- Fe2NiZnP (P4/mmm): DFT-HSE06 (remark: not the ground state) calculated band gap 0.00 eV
- silver bismuth sulfide (AgBiS<sub>2</sub>) (R-3m): DFT-HSE06 calculated band gap 1.13 eV; vs measured: AgBiS2 (phase not stated): optical gap 0.9 eV (reflectivity)
- Sc<sub>3</sub>As<sub>2</sub>Bi (P6<sub>3</sub>/mmc), on the lattice of Sc3P2Bi: DFT-HSE06 calculated band gap 0.00 eV
- cadmium tin arsenide (CdSnAs<sub>2</sub>) (Ama2), -0.75% biaxial strain in the (001) plane: DFT-HSE06 (remark: doubtful) calculated band gap 0.25 eV; vs measured: unstrained CdSnAs2 (chalcopyrite, I-42d): band gap 0.26 eV (298 K)
- Al<sub>4</sub>Ga<sub>2</sub>Sb<sub>5</sub>As (Cm): HSE06@PBE calculated band gap 1.07 eV
- HgCN<sub>2</sub> (P2<sub>1</sub>/c), -1.5% biaxial strain in the (001) plane, other dimensions held: DD-r²SCANH calculated band gap 3.55 eV
- platinum selenide (PtSe<sub>2</sub>) (P2<sub>1</sub>/c): DFT-HSE06 calculated band gap 1.91 eV; vs measured: PtSe2 (1T, P-3m1): band gap 0.62 eV (film, bilayer, scanning tunneling spectroscopy)
- BiSF (P4/nmm), on the lattice of YSF: B3PW91 calculated band gap 2.56 eV
- WRuIr2O8 (Cmm2): DFT (LDA) calculated band gap 0.00 eV
- V<sub>2</sub>LiNaSe<sub>3</sub>S (C2/m), +3% biaxial strain in the (001) plane, other dimensions held: GW (G0W0 from HSE06) calculated band gap 0.80 eV
- titanium tantalum boride (TiTa<sub>3</sub>B<sub>4</sub>) (Pmm2), +1.2% uniaxial strain along [001]: DFT-PBEsol calculated band gap 0.00 eV
- iridium selenide (IrSe<sub>2</sub>) (Pa-3): DFT-HSE06 calculated band gap 0.00 eV; vs measured: IrSe2 (orthorhombic, Pnma): optical gap 1.0 eV (polycrystal, p-type, approximate value)